First-principles data

At the DFT-r2SCAN level, Ti₂NbCN₂ [#107] shows a formation energy of -1.4 eV atom⁻¹.
At the PET-OMat-S (machine-learned potential) level, YGaSe₂ [#166] shows a formation energy of -1.3 eV atom⁻¹.
At the r2SCAN+D3(BJ) level, ordered HfTe₁.₇₅S₀.₂₅ [#156] shows a formation energy of -1.1 eV atom⁻¹.
At the MACE-MPA-0 (machine-learned potential) level, IrPt8 [I4/mmm] shows a formation energy of 0.0 eV atom⁻¹.
At the DFT-r2SCAN level, IrNi4Zn5 [P4/mmm] (remark: doubtful: it includes the strain energy of another functional's geometry) shows a formation energy of -0.2 eV atom⁻¹.
According to N12, NiPtTe₁₀ [#12] (remark: doubtful: it includes the strain energy of another functional's geometry) has a formation energy of -0.1 eV atom⁻¹.
According to MACE-MPA-0 (machine-learned potential), Au₂GaSn₂ [#36] has a formation energy of -0.1 eV atom⁻¹.
According to MS-B86bl, SrNbNO₂ [#108] has a formation energy of -2.2 eV atom⁻¹.